Simulation summary

* orthorhombic NbTi2CN2 (Amm2): hybrid DFT (HSE06) mean density of states in a window of roughly ±0.2 eV centred on E_F 0.398 states/eV per atom
* orthorhombic Rb2PdOSe (Imm2): DFT (r2SCAN) lowest zone-center optical phonon frequency (negative if imaginary) 50.51 cm^-1, static refractive index n(0) averaged over directions 2.227
* orthorhombic intermetallic ZrRhPdAu (Pmmm), uniaxial ε_[010] = +1.6%, ε_⊥ = 0: hybrid DFT (HSE06) mean density of states in a window of roughly ±0.2 eV centred on E_F 0.143 states/eV per atom, elastic strain energy 3.827 meV per atom, uniaxial stress (tension positive) 4.581 GPa
* trigonal AlBN2 (P3m1), at p = 2 GPa: TM atomic volume 8 Å3/atom
* rock-salt scandium monosulphide (Fm-3m): r2SCAN+SOC mean density of states in a window of roughly ±0.4 eV centred on E_F 0.529 states/eV per atom
* LiRuF6 (R-3): DFT-PBEsol heat of formation -2.1 eV/atom
* geikielite (magnesium titanium trioxide) (R-3), (11-20)-plane biaxial strain: +3%, cell clamped out of plane: DFT-PBEsol elastic strain energy 20.60 meV per atom, average of the two in-plane principal stresses (tension taken as positive) 10.05 GPa
* rhombohedral ordered Mg0.5Cd0.5S (R3m), uniaxially strained by +1% along [0001]: revTPSS calculated energy band gap 2.0 eV
* α-VIr, uniaxially strained by -0.5% along [100]: DFT-PBEsol (remark: doubtful: the average over energy may be far from the value at the Fermi level itself, and can even change the other way) mean density of states in a window of roughly ±0.2 eV centred on E_F 0.665 states/eV per atom
* cubic intermetallic ZnAg3 (Pm-3m): DFT (LDA) mean density of states in a window of roughly ±0.2 eV centred on E_F 0.276 states/eV per atom, average Fermi velocity 12.22 10⁵ m/s
* normal spinel magnesium indate: DFT (LDA) (remark: doubtful: it includes the strain energy of another functional's geometry) heat of formation -2.2 eV/atom
* Cs2ZnF4 (I4/mmm): HSE06+BSE binding energy E_bind of the lowest momentum-direct exciton 1.635 eV, first bright exciton energy E_X 6.710 eV, refractive index at 589 nm including excitonic effects 1.628